Calculations on a Ga atom (bonded to 4 O; 2.61 Å from the defect) at an O vacancy (charge +2; the missing O was bonded to 1 In and 2 Ga; nearest metals In at 2.1 Å, Ga at 2.6 Å, Ga at 2.6 Å, In at 3.3 Å and Zn at 3.4 Å) in amorphous InGaZnO4 of low density (5.53 g/cm³) with LAK on r2SCAN geometries (remark: such values missed their lab check; a learned potential made the glass) yield a nuclear quadrupole coupling constant C_Q of ⁷¹Ga of -19.5 MHz.